spin-polarized r2SCAN+rVV10 on geometries relaxed without spin run on shorted FeCAP made of (001)-oriented Pca21 HfO2 and (111)-oriented, titanium-terminated TiN electrodes, 8 cation planes thick, rock-salt TiN strained to fit the film, abrupt single-domain model, polarization counted from cubic fluorite, with 1/2 O added and 1/2 H added for each outermost cation at its top interface, at the bottom electrode (remark: the same calculation in r2SCAN+rVV10 missed its lab check; includes any change in the interface's bonding) finished: change in the electron barrier on polarization switching (pointing away from the electrode minus toward it) = -0.19 eV
PBEsol on HSE06 geometries run on rutile SnO2 (P42/mnm), Cu on Sn's site, charge 0, spin 3/2, about C2v symmetry, nucleus: Sn with 6 O at 2.05 to 2.09 Å, 3.15 Å from the atom with the most spin, mean of 2 alike (remark: the ground state is unsure; the isotropic part lacks core polarization) finished: isotropic ¹¹⁹Sn hyperfine coupling a = 68.2 MHz, axial ¹¹⁹Sn hyperfine coupling b (A∥ = a + 2b) = -1.67 MHz
HSE06 run on trigonal yttrium oxyfluoride, Re_Y, Δμi = 0 for all elements, relative to the elemental phases (remark: a hybrid suits this metal reservoir poorly; not checked against measurements) finished: formation energy with Fermi level at valence band top (charge 0) = 9.84 eV, formation energy with Fermi level at valence band top (charge -1) = 13.89 eV, formation energy with Fermi level at valence band top (charge -2) = 19.39 eV, formation energy with Fermi level at valence band top (charge -3) = 25.29 eV, formation energy with Fermi level at valence band top (charge -4) = 31.70 eV
RPBE run on Ta solute at the Σ13 (510)/[001] symmetrical tilt grain boundary of fcc Cu, one solute per 0.98 nm² of boundary area (remark: only its sign in r2SCAN was checked against measurements) finished: Rice-Wang change in the work of separation per solute atom (negative if embrittling) (solute left where the cleavage finds it) = 1.63 eV
LAK on r2SCAN geometries run on amorphous In-Ga oxide (In:Ga = 1:5), In atom (bonded to 6 O at 2.12 to 2.40 Å), defect-free, quenched sample 7 (remark: such values missed their lab check, which had only other elements; a learned potential made the glass) finished: quadrupole coupling C_Q of ¹¹⁵In = 125 MHz
rev-vdW-DF2 run on clean RuAl(110) surface, ordered monolayer of the thiol C4H10S (R-SH → RS* + ½ H2, R = butyl), areal density 3.19 nm⁻², 2-molecule supercell (remark: this kind of calculation missed its lab check; r2SCAN+rVV10's magnetism here may be an artefact) finished: monolayer thickness (from the uncoated surface's top atom to the molecules', not counting H) = 4.7 Å
LAK on r2SCAN geometries run on amorphous In-Ga-Zn oxide (In:Ga:Zn = 5:1:3), In atom (with a share of the trapped electrons; neighbours O at 2.18, 2.19, 2.28, 2.31 and 2.52 Å; nearest metal In at 2.91 Å; 1.89 Å from the defect) at an O vacancy with one H 2.5 Å away (charge -1; as H on metal; the missing O was bonded to 2 In, 1 Ga and 1 Zn; the metals nearest to the vacant site are In at 1.8 Å, In at 1.9 Å, In at 2.7 Å, In at 3.3 Å and Ga at 3.6 Å) (remark: such values missed their lab check, which had only other elements; a learned potential made the glass; it may ionize in a larger cell; metals trap two of the electrons, and in HSE06 such forms are almost never as stable as charge +1; the sign means little, as η is near 1) finished: quadrupole coupling C_Q of ¹¹⁵In = -250 MHz, field-gradient asymmetry η = 0.87
PBEsol on HSE06 geometries run on 4H-silicon carbide (P63mc), Be_Si–Ge_Si, 4H polytype, charge -1, spin 1/2, on the hexagonal site of Si and the hexagonal site of Si, about C1 symmetry, nucleus: Si with 4 C at 1.85 to 1.90 Å, 1.85 Å from the atom with the most spin, mean of 2 alike finished: net spin on the atom (in its Voronoi cell) = 0.007 electrons
RPBE//rev-vdW-DF2 run on RuOF4* → RuOF3* + F* on Ru(0001) precovered with 9.8 O/nm², supercell area of 1.02 nm² (remark: the layer rearranges into a higher form than its reference, and a lower one may exist; the barrier may be too high, as the path starts above the reactants' lowest state; the path may rise further; only an estimate, as no saddle converged) finished: activation barrier from the adsorbed reactant = 0.72 eV
HSE06 (relaxed in HSE06) run on H_i defect in amorphous In-W oxide, cation ratio In:W = 5:1, number of atoms: 165, sample index: 3, Fermi level: CBM, reference: ½H2 (remark: a learned potential made the glass; not checked against measurements) finished: formation energy at the most stable site (charge +1) = -0.70 eV, formation energy at the most stable site (charge -1, counting only the hydride at -1) = 0.37 eV, formation energy at the most stable site (charge -1, as a hydroxyl beside two trapped electrons) = -0.62 eV
r2SCAN run on an extra Rh atom in amorphous SrTiO3, charge +3, mean over cells' lowest sites (remark: this method missed its lab check; a learned potential made the glass) finished: distance from Rh to its nearest atom = 1.96 Å
HSE06 run on β-Ga2O3 (C2/m), Zn on Ga's site, on the Ga site with 4 O neighbours at a mean 1.84 Å, net spin 2 μB at charge +1 and 1 μB at charge 0, in a metastable form at charge 0 (remark: the carrier changes its orbital on the way; the host also self-traps holes; from an extrapolated curve; such barriers missed their lab check, and real ones can be far lower) finished: classical capture barrier from the configuration-coordinate curves (hole capture at charge 0) = 0.03 eV, Marcus capture barrier (hole capture at charge 0) = 0.05 eV
r2SCAN+rVV10//rev-vdW-DF2 run on atomic Cl adsorbed on Al/Cu-terminated θ-CuAl2(101) (remark: the same calculation in rev-vdW-DF2 missed its lab check on binding energies) finished: harmonic free energy of adsorption at 10 Pa (200 °C) = -3.02 eV, harmonic free energy of adsorption at 10 Pa (300 °C) = -2.81 eV, harmonic free energy of adsorption at 10 Pa (400 °C) = -2.61 eV
PBEsol on HSE06 geometries run on wurtzite AlN (P63mc), Mg on Al's site next to Ti on Al's site, charge -1, spin 1/2, about Cs symmetry, nucleus: Mg with 4 N at 2.01 to 2.07 Å, part of the defect, 3.0 Å from the atom with the most spin (remark: the isotropic part lacks core polarization) finished: isotropic ²⁵Mg hyperfine coupling a = 0.23 MHz, axial ²⁵Mg hyperfine coupling b (A∥ = a + 2b) = -0.15 MHz
HSE06 run on θ-alumina, Hf_Al, charge 0, spin 1/2, on the Al site with 6 O at a mean 1.93 Å, about Cs symmetry, nucleus: O with 3 Al at 1.80 to 1.99 Å and 1 Hf at 2.25 Å, 2.25 Å from the atom with the most spin, mean of 2 alike finished: net p spin on the atom (in its PAW sphere) = 0.004 electrons
DD-r2SCAN run on baddeleyite (zirconia), F_O–Nb_Zr, minimum-energy configuration at every charge state (remark: the supercell may bias an open shell's anisotropy; not checked against measurements) finished: slope of the formation energy with tensile biaxial strain in the (001) plane (charge +1, Fermi level at the valence band top) = 48 meV/%, slope of the formation energy with tensile strain under uniaxial stress along [100] (charge +1, Fermi level at the valence band top) = 34 meV/%
LAK on r2SCAN geometries run on amorphous In-Ga oxide (In:Ga = 2:1), O atom (bonded to 2 In and 1 Ga at 1.84 to 2.08 Å), defect-free, quenched sample 6 (remark: such values missed their lab check; a learned potential made the glass) finished: quadrupole coupling C_Q of ¹⁷O = 4.75 MHz
r2SCAN+rVV10 run on (0001)-oriented wurtzite Al0.67Sc0.33N between shorted (110)-oriented molybdenum electrodes, 8 cation planes thick, ordered alloy with zigzag chains of the rarer cation, at -1% biaxial strain, bcc Mo strained to fit the film, abrupt single-domain model (remark: not checked against measurements; the electrode is strained by up to 5.3%) finished: out-of-plane electric field in the film (negative if it opposes the polarization) = -0.6 MV/cm
PBE0-D3(BJ)/SMD//B3LYP-D4 run on aqueous-phase acidic hydrolysis of the silicon–nitrogen bond by H3O⁺ in silicon nitride modeled as the SiF3-NHSiF3 cluster, extra explicit waters: 3, etchant: 1 M, mechanism: associative (remark: this method missed its lab check; the change with temperature is unreliable; probably too high, as the hydronium must stay beside the bond; ωB97M-V's Si-N barriers are far below those from measured etch rates) finished: log10 of the Eyring rate per bond in s⁻¹ (80 °C, 1 mol/L of etchant) = 4.4, log10 of the Eyring rate per bond in s⁻¹ (160 °C, 1 mol/L of etchant) = 4.1
RPBE//rev-vdW-DF2 run on reaction Co(acac)3* → Co(acac)2* + acac* on Al/Co-terminated CoAl(110), acac: acetylacetonate (remark: this method puts whole depositions too far uphill; the program warned about an electronic state) finished: reaction energy (each species adsorbed separately) = -1.20 eV
r2SCAN+rVV10 run on hydroxylated monoclinic HfO2(001) (bridging OH density 7.6 nm⁻²), band of the O-H stretch of hydrogen-bonded OH bonded to two Hf (3 modes per cell) at the reacting site before the step O-H* + MoO2Cl2 → O-MoO2Cl* + HCl, 1.1 nm² surface cell finished: mean length of the stretching bonds = 0.981 Å, Cartesian force constant between the bond's two atoms (along the bond) = 40.7 eV/Å², hydrogen-bond length from H to O = 1.96 Å
r2SCAN ΔSCF on r2SCAN+rVV10 geometries run on α-cristobalite SiO2(101) with 4.9 single silanols per nm², Sb atom (in C6H18ClSb2Si2; bonded to 2 Si and Sb) of the adsorbed product of the step O-SbCl2* + Sb(SiMe3)3 → O-SbCl(Sb(SiMe3)2)* + SiMe3Cl (earlier: SbCl3 binds at O-H and loses Cl as HCl), coverage 0.61 per nm² (remark: its lab check passed, but had no case like this; its calibration, in a metal, may not carry over; the product may have lower forms; less sure, as electrons probably drifted into a level that the hole pulls down) finished: core-level Sb 3d5/2 binding energy (from the vacuum level of the adsorbate-free surface, calibrated to one measured line) = 533.24 eV
harmonic transition-state theory on RPBE//rev-vdW-DF2 run on reaction Ir(EtCp)(cod)* → Ir(cod)* + (EtCp)* on Ir(211) precovered with 1.1 (EtCp) per nm², 1.82 nm² cell, cod: 1,5-cyclooctadiene (remark: the layer rearranges into a higher form than its reference, and a lower one may exist; an adsorbate's ring lies on the surface, and has nearly left its metal; the barrier may be far too high, as the path may not begin at the reactant's lowest pose; the search may have missed a lower arrangement of the layer; the path may rise further; only an estimate, as no saddle converged; may be too fast, as any rise to the separated fragments isn't counted; the reactant is unbound in this method, so this means little) finished: log10 of the forward rate constant in s⁻¹ (200 °C) = 1.7, log10 of the forward rate constant in s⁻¹ (300 °C) = 4.1, log10 of the forward rate constant in s⁻¹ (400 °C) = 5.8
LAK on r2SCAN geometries run on monoclinic Ga2O3 (β phase, C2/m) with a substitutional P density of 6.3×10²⁰/cm³ (1.67% of the Ga lattice sites), periodic neutral impurity centers of C1h symmetry, 4 O in the first coordination shell, pristine r2SCAN lattice vectors, non-SOC calculation (remark: the same calculation in HSE06 missed its lab check) finished: calculated change in the band gap on doping (between the host-like band edges) = -0.047 eV
rev-vdW-DF2 with HSE06 band edges run on ordered Ga0.125Al0.875N (Cm), Nb_Al, ordered alloy, Wyckoff position 4b coordinated by 4 N atoms at 1.89 Å on average, using elemental reservoirs (remark: not checked against measurements) finished: formation energy with Fermi level in mid gap = 3.06 eV, most stable charge with Fermi level in mid gap = 2 e
r2SCAN run on GaP (F-43m) with Si on 3.12% of the P sites (7.7×10²⁰ cm⁻³), periodic array of neutral dopants, at the undoped r2SCAN lattice, no spin-orbit coupling (remark: not checked against measurements) finished: band velocity relative to the undoped band's (corrected for the array's band folding, at the Fermi surface) = 0.99, spectral weight kept by the unfolded band (at the Fermi surface) = 80 %, share of the band on Si (at the Fermi surface) = 7.0 %, share of the band on the replaced atom before doping (at the Fermi surface) = 2.3 %
transition-state theory on HSE06-D3(BJ)//r2SCAN+rVV10 run on amorphous InGaZnO4 with 6.9 OH per nm², reaction O-SiCl3* + H2O → O-SiCl2(OH)* + HCl (co-reactant's ligand exchange; following O-H* + SiCl4 → O-SiCl3* + HCl; the grafted Si is bonded to one O of the surface), 1.16 nm² cell (remark: r2SCAN+rVV10 missed its lab check on barriers; a lower path may exist; one patch of a glass that a learned potential made) finished: log10 of the rate constant of crossing the barrier in s⁻¹ (from the adsorbed state, 300 °C) = 0.2, log10 of the rate constant of crossing the barrier in s⁻¹ (from the adsorbed state, 400 °C) = 2.0
r2SCAN run on monoclinic HfO2(001) slab confined between the (001) faces of two Ti3AlC electrodes, O atom (bonded to 2 Hf at 2.01 to 2.02 Å and 1 Ti at 2.11 Å; 2.9 Å from the defect's centre; 2.1 Å into the monoclinic HfO2(001) from the electrode's outer plane) at interstitial B (0.6 Å outside the electrode's outer plane) in a stack (remark: one small model of the interface; the stack's own moments are left out) finished: Bader charge of O (ground state) = -1.34 e, gain of electrons on the atom with a core hole (in the bands within about 1 eV of the Fermi level) = -0.01
PBEsol run on polar orthorhombic (Pca21) HfO2 with Sc on 6.25% of the cation sites and compensating vacancies on 1.56% of the O sites, (001) film at +3% biaxial strain, one quasi-random Hf30Sc2O63 cell, lowest unconstrained path found for polarization reversal in 32 formula units (remark: not checked against measurements; the path passes a structure below both polar states; its saddle is one of uniform reversal) finished: switching barrier = 10.4 meV per formula unit
r2SCAN on r2SCAN+rVV10 geometries run on clean InP(110), Si atom (in Cl3Si; bonded to 3 Cl, and to P of the surface) of the adsorbed product of the step Si2Cl6 → SiCl3* + SiCl3* (SiCl3 = trichlorosilyl), adsorbate coverage of 0.68 per nm² (remark: the product may have lower forms) finished: Bader charge of Si (ground state) = 2.62 e, Bader charge of Si (with the core hole, counting its charge) = 1.57 e, adsorbate's gain of Bader electrons with the core hole (which overstates the charge transfer) = 1.04
LAK on r2SCAN geometries run on Ga-site-doped GaP (F-43m) with 3.9×10²⁰ Mg atoms per cm³ (1.56% of that sublattice), neutral dopants on a regular lattice, r2SCAN cell of the dopant-free crystal, SOC off (remark: not checked against measurements) finished: dopant scattering potential for holes (rms matrix element times cell volume, between states 0.50 Å⁻¹ apart and 0.20 eV from the band edge) = 32 eV Å³
r2SCAN run on IrAl3 (P63/mmc), Na3As structure, under uniaxial tensile stress along [0001] (remark: not checked against measurements) finished: engineering tensile strain at the peak stress = 15 %